DFT results

1. Ag-Al compound Ag5Al, slab model of the (11-20) surface, slab thickness ca. 9 Å, Miller indices {110} referred to the underlying cubic lattice: MS-B86bl density of states within about 0.2 eV of the Fermi level 0.365 states/eV per atom
2. G-phase Al16Ni7Ti6, neutral Al-site vacancy (V_Al) (12-fold site), 29-atom supercell, referenced to the pure elements: PET-OMat-S (machine-learned potential) formation energy 2.18 eV
3. Mg-La-Au-Sn compound Mg2La3Au3Sn (space group Amm2), (010) facet, 6.5 Å thick layer: r²SCAN+SOC (remark: doubtful: it includes the strain energy of another functional's geometry) surface energy 1.15 J/m²
4. GdAlO3 (space group Imma), neutral O vacancy (5-fold site), 40-atom cell: GGA-PBEsol net spin moment of the cell 56 μB, largest spin moment on one atom 6.887 μB
5. Mo3S5Se5Ta2 (space group Cm): HSE06+D3(BJ) density of states within about 0.4 eV of the Fermi level 0.266 states/eV per atom
6. V-Pt compound VPt8 (space group I4/mmm), (110) facet, 5.9 Å thick layer: GGA-PBEsol surface energy 2.07 J/m²
7. yttrium scandium indium nitride Y2Sc3In3N8 (space group C2/m), N-site Ge (Ge_N) (site 3 of 5), 1 in every 16 substituted: r²SCAN0 net spin moment of the cell 1 μB, largest spin moment on one atom 0.364 μB
8. V-Cr-Pd compound V5CrPd2 (space group P-4m2): PBEsol+SOC (remark: doubtful) density of states within about 0.4 eV of the Fermi level 1.323 states/eV per atom, largest spin moment on one atom 1.282 μB, largest orbital moment on one atom, in size 0.004 μB, energy of mixing from V3Pd and Cr3Pd in the Pm-3n structure -1.307 meV/atom
9. Co-Cu-Al compound CoCu2Al4 (space group Cm): HSE06 hybrid DFT calculated band gap 0.00 eV
10. Cd2P4SiSn (100) (space group I-4), 14.4 Å thick layer: DFT-LDA ionization potential 5.15 eV
11. Ga5AlAs4Sb2 (space group P3m1), Bi substituting for Sb (next to 4 Ga), 1 in 8: PBEsol+D3(BJ) (remark: doubtful: it includes the strain energy of another functional's geometry) substitution energy 0.53 eV
12. niobium carbide Nb2C (space group P-3m1): r2SCAN meta-GGA density of states within about 0.2 eV of the Fermi level 0.337 states/eV per atom, mean Fermi velocity 3.083 10⁵ m/s